## low-density a-InGaZnO4 containing one V_O, ρ = 5.53 g cm⁻³, N = 168 atoms, sample 2
r2SCAN + transition-state theory results
remark: a learned potential made the glass; not checked against measurements
log10 diffusion coefficient (cm²/s) of the defect with charge +2 at T = 100 °C: -26.4
log10 diffusion coefficient (cm²/s) of the defect with charge +2 at T = 200 °C: -21.4
log10 diffusion coefficient (cm²/s) of the defect with charge +2 at T = 300 °C: -18.2
log10 diffusion coefficient (cm²/s) of the defect with charge +2 at T = 400 °C: -15.9